Compound & Symmetry & System & Theory & Median mean free path of heat carriers [nm] & Median velocity of the phonons responsible for heat conduction [km/s] & Median phonon lifetime (heat-carrying modes) [ps] \\
\hline
Ga₂MnSe₂S₂ & P1, triclinic & 600 K & r²SCAN & 55 & 2.4 & 21 \\
In₂ZnSe₃S & P1, triclinic & 300 K & r²SCAN+rVV10 & 82 & 1.9 & 37 \\